Computed values

DD-PBE0 on HSE06 geometries gives Zn_Al–Ti_Al in AlN (charge -1, spin 1/2, about Cs symmetry, nucleus: Ti with 4 N at 1.90 to 2.10 Å, part of the defect and with the most spin) a net unpaired spin inside the atomic Voronoi polyhedron of 0.875 electrons. DD-PBE0 on HSE06 geometries predicts that Ni_i–Se_Si in Si (charge +1, spin 1/2, about Cs symmetry, nucleus: Se with 1 Ni at 2.43 Å and 4 Si at 2.46 to 2.68 Å, part of the defect, 2.49 Å from the atom with the most spin) (remark: probably depends on the cell's size) has a net unpaired spin inside the atomic Voronoi polyhedron of 0.049 electrons. DFT-HSE06 predicts that Be_i–Fe_Ga in GaN (charge +2, spin 5/2, about Cs symmetry, nucleus: Fe with 4 N at 1.95 to 2.10 Å, part of the defect and with the most spin) has a net unpaired spin inside the atomic Voronoi polyhedron of 4.144 electrons, a l = 0 projected spin population in the atom's PAW sphere of 0.019 electrons, a Np↑ − Np↓ in the atom's PAW sphere of 0.084 electrons and a d-orbital spin population in the atom's PAW sphere of 3.946 electrons. r²SCAN on HSE06 geometries gives F_i–Si_C in 4H-SiC (4H polytype, charge 0, spin 1/2, on the hexagonal site of C, about Cs symmetry, nucleus: F with 4 Si at 1.90 to 2.07 Å, part of the defect, 1.9 Å from the atom with the most spin) (remark: this charge is never the stable one) a net unpaired spin inside the atomic Voronoi polyhedron of 0.074 electrons.